First-principles data

zirconium trisulfide (ZrS₃) (P2₁/m), Mn-on-S substitution (site 1 of 3), 1 in 24
functional: vdW-DF-C09
remark: doubtful: the moment doesn't fit the electron count, so bands are partly filled on this k-mesh
net spin magnetization integrated over the cell: 4.35 μ_B
maximum atom-resolved spin moment: 3.905 μ_B

Ba4Sr2Ca3 (C2/m), (100) surface, 9.4 Å film
functional: optB88-vdW
calculated E_gap: 0.00 eV

Rh₃ZrGe₂ (P6₃/mmc), Ga-on-Ge substitution, 1 in 12
functional: r²SCAN
lattice parameter a: 4.250 Å
cell parameter along the c axis: 11.73 Å
avg. dopant–NN distance (7 neighbors): 2.592 Å
lattice volume change on a per-atom basis: 0.015 %

Zn₂LaMg₂ (I4/mmm), (100) facet, 4.3 Å film
functional: HSE12
electronic density of states near the Fermi level (within about 0.2 eV): 0.722 states/eV per atom